{"compound": "Zr₅Zn", "space_group": "P4/mmm, #123", "method": "hybrid DFT (HSE06)", "lowest optical phonon frequency at Γ (imaginary shown as negative) [cm^-1]": 76.51}
{"compound": "In3AlP3As", "space_group": "Amm2", "system": "+2.4% biaxial strain in the (010) plane", "method": "DFT (r2SCAN)", "ΔE vs. the undeformed cell [meV atom⁻¹]": 12.32, "⟨σ∥⟩ (tension positive) [GPa]": 3.220}
{"compound": "TlGaAlP₃", "space_group": "P3m1, #156", "method": "DFT (r2SCAN)", "volume [Å^3/atom]": 22.5}
{"compound": "FeSi", "space_group": "Pm-3m", "system": "+2% biaxial strain in the (111) plane, other dimensions held", "method": "MS0", "electronic density of states near the Fermi level (within about 0.2 eV) [states/eV per atom]": 0.082, "ΔE vs. the undeformed cell [meV atom⁻¹]": 13.62, "⟨σ∥⟩ (tension positive) [GPa]": 10.50}
{"compound": "Ir₄Ni", "space_group": "R3̄m, #166", "system": "-3% biaxial strain in the (0001) plane, other dimensions held", "method": "PET-OMat-S (machine-learned potential)", "lowest optical phonon frequency at Γ (imaginary shown as negative) [cm^-1]": 69.89}
{"compound": "CaMgAu₂", "space_group": "P4/mmm, #123", "method": "PET-OMat-S (machine-learned potential)", "heat of formation [eV atom⁻¹]": -0.70}
{"compound": "Cd₆Se₂TeS₃", "space_group": "P1, #1", "method": "DFT (PBEsol)", "lowest optical phonon frequency at Γ (imaginary shown as negative) [cm^-1]": 35.36}
{"compound": "BeZn₃Te₄", "space_group": "P4̄3m, #215", "system": "-1.5% biaxial strain in the (001) plane", "method": "DFT (r2SCAN)", "average high-frequency dielectric constant": 7.591, "static refractive index n(0) averaged over directions": 2.755, "Δn (ne − no)": 0.034}
{"compound": "Ba₂MgIn₃", "space_group": "Cm, #8", "system": "at 2 GPa", "method": "hybrid DFT (HSE06)", "computed VBM–CBM gap [eV]": 0.00}
{"compound": "ZrSiC₂", "space_group": "R3m, #160", "method": "DFT (r2SCAN)", "computed VBM–CBM gap [eV]": 1.28}
{"compound": "VWMo₂Si₈", "space_group": "P4/mmm, #123", "method": "DFT (r2SCAN)", "heat of formation [eV atom⁻¹]": -0.41}
{"compound": "Mo5Ru", "space_group": "P4/mmm", "method": "r2SCAN+SOC", "electronic density of states near the Fermi level (within about 0.2 eV) [states/eV per atom]": 0.987}